First-principles data

We ran PBEsol on Au2In3Sn (space group P-4m2, No. 115) and found that its lowest zone-center optical phonon frequency (negative if imaginary) is 52.14 cm^-1, its 300 K lattice-scattering resistivity in the basal plane is 12.05 uOhm cm, its phonon resistivity ρ_ph parallel to c at room temperature is 13.06 uOhm cm, its electron-phonon interaction constant lambda is 0.417 and its electronic mean free path ℓ at room temperature is 11.87 nm.
When C3N3Ti5W (space group P4mm, No. 99) is calculated with PBEsol, the lowest zone-center optical phonon frequency (negative if imaginary) is 105.8 cm^-1.
We ran PET-MAD-S 1.6 (machine-learned potential) on CsFH2Sr (space group P4/mmm, No. 123) (pressurized to 0.5 GPa) and found that its lowest zone-center optical phonon frequency (negative if imaginary) is 47.19 cm^-1.
When lanthanum digermanide (space group I41/amd, No. 141) (with the lattice vectors of LaSi2) is calculated with PBEsol, the lowest zone-center optical phonon frequency (negative if imaginary) is 63.23 cm^-1, the 300 K lattice-scattering resistivity in the basal plane is 35.85 uOhm cm, the phonon resistivity ρ_ph parallel to c at room temperature is 30.00 uOhm cm, the electron-phonon interaction constant lambda is 0.768 and the electronic mean free path ℓ at room temperature is 4.221 nm. Measurements on unstrained LaGe2 (phase not stated) find a resistivity of 87 μΩ cm (298 K).
When GeLi2Te4Zn (space group I-4, No. 82) is calculated with PET-OMat-S (machine-learned potential), the lowest zone-center optical phonon frequency (negative if imaginary) is 42.08 cm^-1.
We ran rVV10 on S2Se4Zr3 (space group R3, No. 146) (uniaxial [0001] strain of +2%, laterally clamped) and found that its lowest zone-center optical phonon frequency (negative if imaginary) is 58.23 cm^-1.
When RuTa5 (space group C2/m, No. 12) is calculated with HSE06, the lowest zone-center optical phonon frequency (negative if imaginary) is 121.2 cm^-1.
When Cu4S4Zr (space group I-42m, No. 121) is calculated with r2SCAN, the lowest zone-center optical phonon frequency (negative if imaginary) is 59.18 cm^-1, the ⟨ε_∞⟩ is 8.102 and the directionally averaged long-wavelength refractive index is 2.846.
When Pb2C (space group I-4m2) is calculated with PET-OMat-S (machine-learned potential), the lowest zone-center optical phonon frequency (negative if imaginary) is 27.28 cm^-1.
When Cu2MnSiSe4 (space group I-42m) (+0.8% biaxial strain in the (001) plane) is calculated with HSE06, the lowest zone-center optical phonon frequency (negative if imaginary) is 57.63 cm^-1.
We ran r2SCAN+D3(BJ) on BeO4Zn3 (space group P-4m2, No. 115) and found that its lowest zone-center optical phonon frequency (negative if imaginary) is 94.20 cm^-1, its ⟨ε_∞⟩ is 3.951 and its directionally averaged long-wavelength refractive index is 1.988.
We ran r2SCAN on Al4NP2Sb (space group P-4m2, No. 115) and found that its lowest zone-center optical phonon frequency (negative if imaginary) is 72.20 cm^-1.
We ran LDA on In2PdNi (space group P4/mmm) (+4.5% shear strain between [001] and [100]) and found that its lowest zone-center optical phonon frequency (negative if imaginary) is 43.14 cm^-1.
We ran MACE-MPA-0+D3(BJ) (machine-learned potential) on AlSeCl7 (space group P1) (at 2 GPa) and found that its lowest zone-center optical phonon frequency (negative if imaginary) is 47.28 cm^-1.
We ran PBEsol on BiK2Li4Sb (space group Pmm2, No. 25) and found that its lowest zone-center optical phonon frequency (negative if imaginary) is 63.73 cm^-1.
We ran PBEsol on CdBe2S2Se (space group Imm2) and found that its lowest zone-center optical phonon frequency (negative if imaginary) is 82.42 cm^-1, its ⟨ε_∞⟩ is 6.239 and its directionally averaged long-wavelength refractive index is 2.498.